DFT results

Q: What does HSE06 give for an O<sub>i</sub> center in rhombohedral bismuth(III) telluride?
A: The r<sub>min</sub>(O–Te), charge state q = 0 is 2.04 Å and the r<sub>min</sub>(O–Bi), charge state q = -2 is 2.24 Å.